Simulation summary

Task: estimate the HSE06 result for B incorporated on the Ge sublattice in orthorhombic ZnGeN2 (site fraction 1/8) (remark: doubtful: it includes the strain energy of another functional's geometry).
Answer: energy of substitution 1.89 eV

Task: estimate the vdW-DF2 result for Ni incorporated on the Mg sublattice in monoclinic WMgO4 (site fraction 1/8) (remark: doubtful: it includes the strain energy of another functional's geometry).
Answer: energy of substitution 4.85 eV

Task: estimate the HSE06 result for Ag substituting for Cu (site 2 of 3) in TiCu3Zn4 (P4/mmm) (1 in 12) (remark: doubtful: it includes the strain energy of another functional's geometry).
Answer: energy of substitution 0.24 eV

Task: estimate the PBEsol result for Cd substituting for In in In2SnTe (I-42d) (1 in 16).
Answer: energy of substitution 0.40 eV

Q: What does PBEsol give for Zn incorporated on the Cu sublattice in Cu2RhBa2 (No. 166) (site fraction 1/14)?
A: The energy of substitution is -0.30 eV.

Q: What does LDA give for Si incorporated on the C sublattice in beta-CdC2O4 (site fraction 1/8) (remark: doubtful: it includes the strain energy of another functional's geometry)?
A: The energy of substitution is -1.98 eV.

Q: What does r²SCAN give for Ca incorporated on the Sr sublattice in double perovskite TaAlSr2O6 (No. 225) (site fraction 1/8)?
A: The energy of substitution is 0.32 eV.

Task: estimate the r²SCAN result for As incorporated on the Pt sublattice in fluorite-type Al2Pt (No. 225) (site fraction 1/16) (remark: doubtful).
Answer: energy of substitution 1.50 eV

Q: What does r²SCAN give for Y incorporated on the In sublattice in φ-In2Ag (No. 140) (site fraction 1/16)?
A: The energy of substitution is -1.34 eV.

Task: estimate the MACE-MPA-0 (machine-learned potential) result for S incorporated on the Se sublattice in a sheet of Mg2SeI2 (site fraction 1/7).
Answer: energy of substitution -0.20 eV

Q: What does LDA give for S substituting for O (site 1 of 4) in BaCaSn2O6 (Pmn21) (1 in 24) (remark: doubtful: it includes the strain energy of another functional's geometry)?
A: The energy of substitution is 4.28 eV.

Q: What does LDA give for As incorporated on the Cu sublattice in SnHgCu2S4 (No. 121) (site fraction 1/8) (remark: doubtful: it includes the strain energy of another functional's geometry)?
A: The energy of substitution is 2.57 eV.